- α-Mg3N2: DFT (r2SCAN) distance to the next valence band 0.00 eV
- LuHPo (P-6m2, No. 187): DFT (r2SCAN) distance to the next valence band 0.15 eV